When C11H18F3NO3 (space group P21/m) is calculated with r2SCAN+rVV10, the energy of formation is -0.5 eV/atom.
When Y8Ge5Bi (space group I-4) is calculated with DFT-r2SCAN, the energy of formation is -1.0 eV/atom.
When BaSb2F8 (space group C2/m) is calculated with r2SCAN+rVV10, the energy of formation is -3.0 eV/atom.
We ran DFT-r2SCAN on Mg2In5Bi (space group Pbam) and found that its energy of formation is 0.0 eV/atom.
We ran r2SCAN+rVV10 on C7H10N2O2 (space group P-1) and found that its energy of formation is -0.2 eV/atom.
When CaSn3Se4 (space group Pm) is calculated with r2SCAN+rVV10, the energy of formation is -0.9 eV/atom.
When La8CO4N3 (space group R-3m) is calculated with DFT-r2SCAN, the energy of formation is -2.2 eV/atom.
When Y2NBrCl (space group P3m1) is calculated with r2SCAN+rVV10, the energy of formation is -2.2 eV/atom.